Computed values

| crystal | space group | method | volume [Å³ per atom] |
|---|---|---|---|
| rubidium aluminum tungstate | P2 | r2SCAN meta-GGA | 16.1 |
| Sc4Fe2Si3B | Cm | r2SCAN meta-GGA | 15.6 |
| NaCuFe2O4 | P-3m1 | r2SCAN+U | 11.0 |
| Pa3Ni2 | R-3 | r2SCAN meta-GGA | 19.7 |